Calculated properties

According to PBE0-D3(BJ)//ωB97X-D3(BJ), gaseous ZrOBr⁻ (singlet, anion of: bromooxozirconium) has an electronic energy of the triplet relative to the singlet of 0.11 eV.

According to GGA-PBEsol, substitutional B (B_Ni) in the off-centre configuration in orthorhombic nickel monosilicide (Pnma) (remark: not checked against measurements) has a formation energy relative to that of B's most stable site (extreme Ni-rich limit, where a native defect costs no energy) of 2.99 eV, a formation energy relative to that of B's most stable site (extreme Si-rich limit, where a native defect costs no energy) of 0.00 eV and a formation energy relative to that of B's most stable site (chemical potentials midway between their two extremes) of 0.93 eV.

According to scalar-relativistic r2SCAN, a two-atom system of uncharged Ti and Ba in free space (lowest electronic state found, unrestricted calculation) has an expectation value of S² (0.7 Å apart) of 0.00, an expectation value of S² (0.8 Å apart) of 0.00, an expectation value of S² (0.9 Å apart) of 0.00, an expectation value of S² (1 Å apart) of 2.02, an expectation value of S² (1.1 Å apart) of 2.01 and an expectation value of S² (1.2 Å apart) of 6.01.

At the r2SCAN+rVV10 level, tetragonal Hf<sub>0.5</sub>Zr<sub>0.5</sub>O<sub>2</sub>:Sc,Ta (P42/nmc, 3.12% Sc and 3.12% Ta relative to all cations) (stress-free, Hf<sub>15</sub>Zr<sub>15</sub>ScTaO<sub>64</sub> SQS supercell, one configuration) (remark: not checked against measurements) shows a mean optical permittivity of 4.95.

At the HSE06-D3(BJ)//r2SCAN+rVV10 level, the reaction SiH2Cl2(g) → SiHCl2* + H* (dissociative adsorption) at the two atoms of one dimer (bare Si and bare Si) on clean 2×1-reconstructed Si(001) surface with one As atom at the nearest like surface site to which the reaction site is not bonded (cell cross-section 2.36 nm² parallel to the surface) (remark: r2SCAN+rVV10 missed its lab check on barriers) shows an activation barrier (from the adsorbed state) of 0.15 eV, a transition-state energy (relative to the separated reactants) of -0.37 eV, a reverse barrier of 2.20 eV and an overall barrier (largest rise from any state to a later one) of 0.15 eV.

According to B2GP-PLYP-D3(BJ)//ωB97X-D3(BJ), the gas-phase dissociative ionization e⁻ + Ir(acac)(cod) → Ir(acac)⁺ + cod + 2 e⁻ (acac: acetylacetonato, cod: 1,5-cyclooctadiene) (remark: not checked against measurements) has a thermochemical threshold energy at 0 K of 12.42 eV.

According to scalar-relativistic r2SCAN, a two-atom system of uncharged Se and Y in free space (lowest state found, V(r)/(Z_1Z_2e²/4πε_0r)) (remark: not checked against measurements) has a screening function (1.3 Å apart) of 0.00339, a screening function (1.4 Å apart) of 0.00241, a screening function (1.5 Å apart) of 0.00169, a screening function (1.6 Å apart) of 0.00107, a screening function (1.8 Å apart) of 0.000223 and a screening function (2 Å apart) of -0.000266.

According to ωB97M-V/SMD//B3LYP-D4, the transition state in the aqueous cleavage of the Ta-O bond of TaO(OH)2-OTaO(OH)2 (a cluster model of Ta2O5) by acid hydrolysis with H3O⁺ (1 further explicit water, etchant at 1 mol/L, hydrolysis; at this point: Ta-O breaks) has a Ta-O Wiberg bond order (bond to the leaving group) of 0.04, an intrinsic atomic orbital charge on the central Ta of 2.02 e and an intrinsic atomic orbital charge on the leaving O of -0.79 e.

According to scalar-relativistic r2SCAN, a two-atom system of uncharged P and Co in free space (lowest electronic state found, positive when Co carries the partial positive charge) has a dipole moment (1.8 Å apart) of 3.00 D and a dipole moment (2 Å apart) of 3.44 D.

According to HSE06 ΔSCF on r2SCAN+rVV10 geometries, an O atom (in C4H13HfN2O; bonded to H and Hf) of the adsorbed product of the step O-Hf(NMe2)3* + H2O → O-Hf(NMe2)2(OH)* + HNMe2 (earlier: Hf(NMe2)4 binds at O-H and loses NMe2 as HNMe2) on hydroxylated monoclinic HfO2(-111), with 2.3 terminal OH and 2.3 bridging OH per nm² (coverage 0.76 per nm²) (remark: its lab check passed, but had no case like this; the product may have lower forms) has a core-level O 1s binding energy (from the vacuum level of the adsorbate-free surface, calibrated to one measured line) of 536.66 eV and a core-level O 1s binding-energy shift (relative to the substrate's own line) of 1.47 eV.

At the PBEsol + Landauer transport level, the interface between hcp Ti(0001) and hcp Ru(0001) (lowest-energy of 3 small configurations, bottom to top, 13:16 surface-cell matching, strain up to 1.1%, close-packed rows rotated 14° between crystals, ~25% of atoms randomly swapped between the two interface planes) (remark: the same calculation in r2SCAN missed its lab check on sharp joins of pure metals; the mixing is imposed, and needn't be stable; may not be converged) shows a specific resistance of 1.79 fΩ m², a mean electron reflection probability (incident from the lower Ti) of 47.8 %, a mean electron reflection probability (incident from the upper Ru) of 79.1 % and a Landauer conductance per area of 0.3541 ×10¹⁵ S/m².

According to HSE06 (partly with r2SCAN force constants) + T-matrix and Boltzmann transport, phosphorus vacancies in cubic aluminium phosphide ([defect] = 1×10²⁰ cm⁻³, q = +1, ignoring scattering from mobile carriers) (remark: the same calculation in r2SCAN missed its lab check on dopants that give free carriers; the defect's scattering is probably a little low; a lower structure may have been missed; this charge state may not be the stable one; rough, as an atom is too loosely held to be harmonic) has a lattice thermal conductivity at 200 K of 44.0 W/(m K), a lattice thermal conductivity at 400 K of 28.2 W/(m K) and a lattice thermal conductivity at 600 K of 21.2 W/(m K).

At the BEEF-vdW on rescaled rev-vdW-DF2 geometries level, one F atom filling a single Si vacancy 3.8 Å beneath the Co/Si-terminated (110) facet of CoSi<sub>2</sub> (remark: the same calculation in rev-vdW-DF2 missed its lab check on pure metals) shows a substitution energy (F taken from gaseous HF minus ½ H2, Si returned to solid Si) of 2.80 eV.

At the r²SCAN level, one additional Cl atom incorporated in an amorphous WN matrix (in one cell, at the most stable site, with nearby atoms W 2.40, W 2.40, N 2.52, N 2.68, W 3.05 Å away, without zero-point energy) (remark: not checked against measurements; the glass itself settled at a site, which makes this unsure; a most stable site has a host atom moved to another place, and a lower one may have been missed; a learned potential made the glass) shows a solution energy at the most stable site (per atom, from Cl2 gas) of 0.05 eV.

At the GGA-PBEsol level, the band of the O-H stretch of OH bonded to Hf and Si (one mode per cell) at the reacting site before the step Hf-O-H* + SiCl4 → Hf-O-SiCl3* + HCl (earlier: HfCl4 binds at O-H and loses Cl as HCl, then H2O replaces the grafted group's Cl with OH, releasing HCl (three times)) on α-cristobalite SiO<sub>2</sub>(101) surface with 4.9 single silanol groups per nm² (cell covering 1.6 square nanometres) (remark: not checked against measurements; rough, from few k-points) shows an infrared intensity (per cell, summed over both in-plane directions) of 170 km/mol.

According to PBEsol on r2SCAN+rVV10 geometries, anatase TiO2 with 2 Al for Ti and 1 O vacancy in 8 formula units (lowest arrangement found, stress-free, space group P-1, the ideal anatase cell's axes a ≤ b) (remark: not checked against measurements; the anatase cell is partly reconstructed; a lower form of the anatase cell exists) has a mean Born effective charge of O along a of -2.50 e, a mean Born effective charge of O along b of -2.43 e and a mean Born effective charge of O along c of -2.46 e.

According to r²SCAN, a Zn atom (neighbours O at 1.87, 1.87 and 1.89 Å; nearest metal Zn at 3.10 Å; 2.71 Å from the defect) at an O vacancy (charge +2; the missing O was bonded to 1 In and 3 Zn; nearest metals Zn at 2.0 Å, Zn at 2.3 Å, In at 2.6 Å, Zn at 2.7 Å and Zn at 3.3 Å) in non-crystalline In-Zn oxide of metal composition In:Zn = 1:3 (remark: not checked against measurements; a learned potential made the glass; without the cell's charged background, about 0.2 eV higher per unit of positive charge; with the core hole its sign may differ) has an initial-state Zn 1s binding-energy shift (relative to its element's mean in the defect-free film) of 0.38 eV and an initial-state Zn 1s binding-energy shift (relative to the same atom without the defect) of 0.53 eV.

At the r2SCAN+rVV10 level, a cluster of 5 Au atoms on adsorbate-free Si(100) in the p(2×2) buckled-dimer reconstruction (most favorable stacked or standing-up configuration) shows a shortest Au-Au distance within the cluster of 2.73 Å, a shortest distance to a surface Si atom of 2.29 Å, a net Bader charge on the cluster of -2.25 e, a net Hirshfeld spin moment on the cluster of 0.0 μB and an adhesion energy against the free cluster frozen in this shape (positive if bound) of 10.23 eV.

According to ωB97X-D3(BJ), gaseous Pt(CO)⁺ (doublet, cation of: carbonylplatinum) has a harmonic wavenumber (mode 1 of 4 in ascending order) of 373 cm-1, a harmonic wavenumber (mode 2 of 4 in ascending order) of 375 cm-1, a harmonic wavenumber (mode 3 of 4 in ascending order) of 456 cm-1 and a harmonic wavenumber (mode 4 of 4 in ascending order) of 2308 cm-1.

According to r²SCAN, an O atom (bonded to 1 In and 3 Zn at 1.97 to 2.09 Å) in amorphous InGaZnO<sub>4</sub> (quenched structure 1, no defects) (remark: such values missed their lab check; a learned potential made the glass; the sign means little, as η is near 1) has a quadrupole coupling C_Q of ¹⁷O of -2.14 MHz and a field-gradient asymmetry η of 1.

At the B2GP-PLYP-D3(BJ)//ωB97X-D3(BJ) level, the gas-phase dissociative ionization e⁻ + PdCl2(PMe3) → PdCl(PMe3) + Cl⁺ + 2 e⁻ (remark: not checked against measurements) shows a thermochemical threshold energy at 0 K of 16.30 eV.

According to scalar-relativistic Hartree-Fock, a two-atom system of uncharged Ni and Sb in free space (lowest electronic state found, head-on collision, vs. center-of-mass energy) (remark: not checked against measurements) has a distance of closest approach (at 3000 eV) of 0.4502 Å.

At the r²SCAN level, polar orthorhombic (Pca21) Hf0.5Zr0.5O2 with Ti on 6.25% of the cation sites ((111) film at 0% biaxial strain, one quasi-random Hf15Zr15Ti2O64 cell, single domain, axis 1 the long one and 3 along the polarization as counted from fluorite) (remark: not checked against measurements) shows an elastic constant C44 of 87 GPa, an elastic constant C55 of 74 GPa and an elastic constant C66 of 121 GPa.

According to harmonic transition-state theory on rev-vdW-DF2, the reaction IrF4* → IrF3* + F* on Ir(111) (remark: this method missed its lab check on barriers) has a log10 of the forward rate constant in s⁻¹ (200 °C) of 9.2, a log10 of the forward rate constant in s⁻¹ (300 °C) of 9.7, a log10 of the forward rate constant in s⁻¹ (400 °C) of 10.1 and a log10 of the backward rate constant in s⁻¹ (300 °C, per site at unit coverages) of 4.8.